Computed values

gaseous IrCp(N2), name: (cyclopentadienyl)(dinitrogen)iridium | r2SCAN-D4//ωB97X-D3(BJ) (remark: the singlet is spin-contaminated, so the true gap is probably about twice this) | S–T gap E_singlet − E_triplet (without ZPVE): 0.17 eV
originally pristine α-quartz SiO2(0001) siloxane surface that has adsorbed 4.9 HF per square nanometer, reaction HF(g) → HF(surface, split or whole), cell area 1.44 nm² | r2SCAN+rVV10 (remark: not checked against measurements; a rebuilt layer, which a real surface needn't reach) | average reaction energy from zero to this coverage: -1.41 eV | coverage-averaged reaction energy, 3.5 nm⁻² → this coverage: -1.67 eV
freestanding ZrO2 membrane with (001) faces and 2 cation layers, derived from the polar oIII polymorph (Pca2_1), polar axis along c, uptake of 2 H2O per face per 27 Å² cell, face polarity as cut | r2SCAN+rVV10 (remark: not checked against measurements; the film left that phase as it relaxed, and what it became depends on the search) | ⟨d_bond⟩ in cation layer 1 from the P+ face: 2.142 angstrom | ⟨d_bond⟩ in cation layer 2 from the P+ face: 2.142 angstrom
an isolated pair of neutral Sb and Ta atoms, lowest electronic state found, the interaction energy over the bare nuclei's repulsion | scalar-relativistic r2SCAN (remark: not checked against measurements) | screening function of the repulsive pair potential at 0.4 Å: 0.0610 | screening function of the repulsive pair potential at 0.45 Å: 0.0473 | screening function of the repulsive pair potential at 0.5 Å: 0.0374 | screening function of the repulsive pair potential at 0.6 Å: 0.0244 | screening function of the repulsive pair potential at 0.7 Å: 0.0163 | screening function of the repulsive pair potential at 0.8 Å: 0.0109
aqueous [TiCl5(H2O)]⁻, octahedral, singlet | B3LYP-D4/C-PCM with 12 explicit outer waters | mean Ti–Cl bond distance: 2.341 angstrom | average Ti–Ow bond distance: 2.098 angstrom | total number of HBs donated to the outer solvating waters: 2 | number of H-bonds accepted by the solute from the outer waters: 4
clean Mo(110), reaction NH3 → NH2* + H* (dissociative adsorption), surface supercell of 1.12 nm² | r2SCAN+rVV10 | ZPE correction to the activation barrier, relative to the adsorbed state: -0.19 eV | change in the transition-state energy on including ZPE, versus separated reactants: -0.09 eV | ZPE(adsorbed state before reaction) − ZPE(separated reactants): 0.10 eV | ZPE correction to the reaction energy, separated reactants → product: -0.04 eV
clean (-111) face of HfO2 in the monoclinic phase, surface Hf atom (bonded to 6 O, and to N of the adsorbate; 1.2 Å below the adsorbate-free surface's top heavy atom) beside reacted SiMe2(NMe2)2 (split into C4H12NSi (on Hf and O) and C2H6N (on Hf)), adsorption density 0.76 nm⁻² | PBEsol ΔSCF on r2SCAN+rVV10 geometries (remark: its lab check passed, but had no case like this; other products may be lower; less sure for a transition metal in a compound) | ΔEB(Hf 4f7/2) relative to the substrate line: -0.53 eV
aqueous cleavage of the Si-O bond of Si(C3H7)(OH)2-OSiH3 (a cluster model of a low-k film or a silane's monolayer) by HF with H3O⁺, 3 extra explicit H2O, [preassociated etchant] = 1 M, associative mechanism | r2SCAN-D4/SMD//B3LYP-D4 (remark: this method missed its lab check; the change with temperature is unreliable) | log10 of the Eyring rate constant per bond (s⁻¹) at 80 °C and 1 M preassociated etchant: 1.4